monoclinic ordered AgAlS1.5Te0.5 (C2) was studied in HSE06, where its formation energy equals -0.77 eV/atom.
Within r²SCAN, rhombohedral ordered GaAsS0.5Te2.5 (R3m) (remark: doubtful: it includes the strain energy of another functional's geometry) is found to have a formation energy of -0.12 eV/atom.
Within r2SCAN+D3(BJ), orthorhombic LaTiNO2 (I2_12_12_1) is found to have a formation energy of -3.05 eV/atom.
Within HSE06, orthorhombic Ti3Sn is found to have a formation energy of -0.32 eV/atom.
hexagonal TaCu3 (P6_3/mmc) was studied in LAK, where its formation energy equals 0.21 eV/atom.
Within r²SCAN, tetragonal HfTiLi (P4/nmm) is found to have a formation energy of 0.19 eV/atom.
rhombohedral LiLuC2O6 (R-3) was studied in r2SCAN+D3(BJ)-ATM, where its formation energy equals -2.32 eV/atom.
In7NAs6 (R3m) was studied in SOGGA (remark: doubtful: it includes the strain energy of another functional's geometry), where its formation energy equals -0.02 eV/atom.
rhombohedral Cs2AuCl (R-3m) was studied in HSE06, where its formation energy equals -1.16 eV/atom.
Within rSCAN, trigonal Ti3CN2 (P-3m1) (remark: doubtful: it includes the strain energy of another functional's geometry) is found to have a formation energy of -1.71 eV/atom.
tetragonal BaNiPF (P4/nmm) was studied in r2SCAN+rVV10, where its formation energy equals -2.12 eV/atom.
Within r²SCAN, orthorhombic Y2Se2Te (Immm) is found to have a formation energy of -2.04 eV/atom.